* Ti<sub>4</sub>NiGaN<sub>2</sub> (space group P-6m2, hexagonal): HSE06 near-Fermi-level density of states (DOS, window half-width ≈ 0.2 eV) 0.440 states/eV per atom
* Y<sub>3</sub>Ru<sub>2</sub>Au (space group P4/mmm, tetragonal), (110) face, 9.6 Å thick film: HSE06 near-Fermi-level density of states (DOS, window half-width ≈ 0.2 eV) 0.605 states/eV per atom
* AgCu<sub>7</sub> (space group P4/mmm, tetragonal): LDA near-Fermi-level density of states (DOS, window half-width ≈ 0.2 eV) 0.279 states/eV per atom
* CrRh (space group P4/mmm, tetragonal), (110) face, 7.4 Å thick film: r²SCAN+rVV10 near-Fermi-level density of states (DOS, window half-width ≈ 0.2 eV) 1.164 states/eV per atom, spin polarization near the Fermi level 55.63 %, highest spin magnetic moment among all atomic sites 3.729 Bohr magnetons